Computed values

Calculations on an O atom (bonded to 4 Zn at 1.92 to 2.21 Å) in amorphous InGaZnO4 (cooled at 270 K/ps) (defect-free, quenched sample 2) with r2SCAN with semicore states (remark: such values missed their lab check; a learned potential made the glass) yield a quadrupole coupling C_Q of ¹⁷O of -2.79 MHz.